First-principles data

tetragonal Pb₂HfZrO₆ (space group P4mm), under biaxial strain of +0.8% in the (110) plane | HSE06@PBE | calculated band gap E_g: 3.24 eV
monoclinic MgSn₅O₆ (space group Cm) | r2SCAN+rVV10 | calculated band gap E_g: 0.90 eV
orthorhombic AgAuO (space group Cmme), ε_[100] = +2.4%, uniaxial | PBE0@PBE | calculated band gap E_g: 2.30 eV
tetragonal MgLu₂S₄ (space group I4̄2d) | HSE06@PBE | calculated band gap E_g: 3.43 eV